PET-OMAD-S (machine-learned potential) gives ordered Sn$_{0.25}$Si$_{0.25}$Ge$_{0.5}$ (I$\bar{4}$2d) a formation energy of 0.04 eV/atom. LDA predicts that C15 ScAl$_2$ has a density of states within about 0.4 eV of the Fermi level of 0.557 states/eV per atom.